Within transition-state theory on r²SCAN+rVV10, one HCl molecule in vitreous GeSe₂ (single-cell bottleneck, center-to-nearest-atom distance 2.19 Å in the pristine glass, closest approach 2.04 Å between H and Se) (remark: not checked against measurements; a learned potential made the glass; may hold only below about 10^4 Pa; uncertain by an order of magnitude or more; a real film may be far more permeable) is found to have a log10 of the permeability in mol/(m s Pa) (that cell's, dilute gas, 25 °C) of -21.1.